Simulation summary

HSE06 on r²SCAN geometries run on amorphous oxide with a metal composition of In:Ga:Zn = 2:1:2, O atom (bonded to 2 In and 1 Zn; 3.10 Å from the defect) at an O vacancy (charge +2; the missing O was bonded to 1 In, 1 Ga and 1 Zn; nearest metals Zn at 2.7 Å, Zn at 2.7 Å, Ga at 2.8 Å, In at 3.1 Å and Ga at 3.6 Å) (remark: such values missed their lab check; a learned potential made the glass; includes a lasting rearrangement of the glass) finished: NQCC C_Q for ¹⁷O = 4.84 MHz
LAK on r²SCAN geometries run on Ga-Zn-O in the amorphous phase (Ga:Zn at. ratio 1:5), O atom (bonded to 3 Zn; to 4 Zn without the defect; 3.32 Å from the defect) at interstitial H (charge -1; as H on metal; nearest metals Zn at 1.7 Å, Zn at 1.7 Å, Ga at 2.9 Å, Zn at 3.2 Å and Zn at 3.2 Å) (remark: such values missed their lab check; a learned potential made the glass; usually not the lowest form at this charge) finished: NQCC C_Q for ¹⁷O = 3.91 MHz
HSE06 on r²SCAN geometries run on In-Ga-O in the amorphous phase (In:Ga at. ratio 1:5), O atom (bonded to 3 Ga; 3.00 Å from the defect) at an O vacancy (charge +2; the missing O was bonded to 3 Ga; nearest metals Ga at 1.7 Å, Ga at 2.1 Å, Ga at 2.2 Å, Ga at 2.5 Å and Ga at 3.3 Å) (remark: such values missed their lab check; a learned potential made the glass) finished: NQCC C_Q for ¹⁷O = 6.12 MHz
r2SCAN meta-GGA run on In-Ga-O in the amorphous phase (In:Ga at. ratio 2:1), O atom (bonded to 2 In and 1 Ga; 2.93 Å from the defect) at an O vacancy holding one H (charge -1; as H on metal; the missing O was bonded to 2 In and 1 Ga; nearest metals Ga at 1.5 Å, In at 2.0 Å, In at 2.6 Å, In at 3.2 Å and Ga at 3.2 Å) (remark: such values missed their lab check; a learned potential made the glass; it may ionize in a larger cell; metals trap two of the electrons, and in HSE06 such forms are almost never as stable as charge +1) finished: NQCC C_Q for ¹⁷O = 5.89 MHz, electric field gradient asymmetry parameter = 0.16
r2SCAN meta-GGA run on a-InGaZnO4 model prepared by cooling at 3 K/ps, O atom (bonded to 2 In and 1 Zn; 2.71 Å from the defect) at an O vacancy holding one H (charge -1; as H on metal; the missing O was bonded to 2 Ga and 2 Zn; nearest metals Ga at 1.6 Å, Zn at 1.7 Å, Zn at 2.0 Å, Ga at 2.5 Å and Zn at 3.4 Å) (remark: such values missed their lab check; a learned potential made the glass; it may ionize in a larger cell; metals trap two of the electrons, and in HSE06 such forms are almost never as stable as charge +1; the sign means little, as η is near 1) finished: NQCC C_Q for ¹⁷O = 4.70 MHz, electric field gradient asymmetry parameter = 0.92
HSE06 on r²SCAN geometries run on amorphous Ga-Zn oxide (Ga:Zn = 5:1), O atom (bonded to 3 Ga; 2.38 Å from the defect) at interstitial H (charge -1; as H on metal; nearest metals Ga at 1.7 Å, Ga at 1.9 Å, Ga at 2.7 Å, Ga at 3.3 Å and Ga at 3.4 Å) (remark: such values missed their lab check; a learned potential made the glass; usually not the lowest form at this charge) finished: NQCC C_Q for ¹⁷O = 5.73 MHz
LAK on r²SCAN geometries run on amorphous oxide with a metal composition of In:Ga:Zn = 1:4:1, O atom (bonded to 1 In, 2 Ga and 1 Zn; 2.63 Å from the defect) at interstitial H (charge -1; as H on metal; nearest metals In at 1.7 Å, Ga at 2.6 Å, In at 2.7 Å, Ga at 2.8 Å and Zn at 2.8 Å) (remark: such values missed their lab check; a learned potential made the glass; usually not the lowest form at this charge; the sign means little, as η is near 1) finished: NQCC C_Q for ¹⁷O = -2.83 MHz
LAK on r²SCAN geometries run on amorphous oxide with a metal composition of In:Ga:Zn = 1:3:2, O atom (bonded to 3 Ga; 3.88 Å from the defect) at interstitial H (charge -1; as H on metal; nearest metals Zn at 1.8 Å, In at 2.0 Å, Zn at 2.6 Å, Ga at 2.8 Å and Ga at 2.9 Å) (remark: such values missed their lab check; a learned potential made the glass; usually not the lowest form at this charge) finished: NQCC C_Q for ¹⁷O = 4.67 MHz
r2SCAN meta-GGA run on amorphous In-Ga-Zn oxide (In:Ga:Zn = 1:2:1), O atom (bonded to 1 In, 1 Ga and 1 Zn; 2.85 Å from the defect) at an O vacancy holding two H (charge +2; as one H on metal and a hydroxyl; the missing O was bonded to 2 In, 1 Ga and 1 Zn; nearest metals Zn at 2.0 Å, In at 2.2 Å, In at 2.3 Å, Ga at 2.5 Å and In at 3.4 Å) (remark: such values missed their lab check; a learned potential made the glass) finished: NQCC C_Q for ¹⁷O = 5.46 MHz, electric field gradient asymmetry parameter = 0.25
HSE06 on r²SCAN geometries run on In-Zn-O in the amorphous phase (In:Zn at. ratio 2:1), O atom (bonded to 1 In and 3 Zn; 2.87 Å from the defect) at interstitial H (charge -1; as a hydroxyl; nearest metals Zn at 2.5 Å, Zn at 2.6 Å, Zn at 2.6 Å, In at 2.7 Å and In at 2.8 Å) (remark: such values missed their lab check; a learned potential made the glass; it may ionize in a larger cell; metals trap two of the electrons, and in HSE06 such forms are almost never as stable as charge +1) finished: NQCC C_Q for ¹⁷O = -2.27 MHz
HSE06 on r²SCAN geometries run on In-Ga-O in the amorphous phase (In:Ga at. ratio 3:1), O atom (bonded to 3 In; 2.72 Å from the defect) at interstitial H (charge -1; as H on metal; nearest metals In at 1.9 Å, In at 1.9 Å, In at 2.4 Å, In at 3.1 Å and In at 3.2 Å) (remark: such values missed their lab check; a learned potential made the glass; usually not the lowest form at this charge) finished: NQCC C_Q for ¹⁷O = 6.44 MHz
LAK on r²SCAN geometries run on amorphous oxide with a metal composition of In:Ga:Zn = 1:1:2, O atom (neighbours Ga at 1.82 Å (which has 4 O), Ga at 1.91 Å (4 O), Zn at 1.99 Å (4 O); 3.55 Å from the defect) at interstitial H (charge -1; as H on metal; nearest metals Ga at 1.7 Å, In at 1.9 Å, Zn at 2.8 Å, Zn at 2.9 Å and Zn at 3.2 Å) (remark: such values missed their lab check; a learned potential made the glass; usually not the lowest form at this charge) finished: NQCC C_Q for ¹⁷O = 4.36 MHz, electric field gradient asymmetry parameter = 0.54